Simulation summary

compound  symmetry  functional  electron effective mass [mₑ]
Mg2Hg2S3Se  P3m1  GLLB-SC  0.14
KAlSeTe  I212121  SOGGA  0.24
β-SrCN2  R-3m  TPSS  0.59
InAsS₃Se  P1  MGGAC  0.81